Calculated properties

Calculations on TaNb2N3 (Cm, #8) with DFT-r2SCAN yield an electronic DOS in a window of about ±0.2 eV centered on the Fermi energy of 0.054 states/eV per atom.